* monoclinic (P21/c) ZrO2 with Y on 9.38% of the cation sites and V on 9.38% of the cation sites, stress-free, one quasi-random Zr26Y3V3O64 cell: r²SCAN+rVV10 mass density 5.606 g/cm³, effective phonon frequency of the polar modes 324 cm-1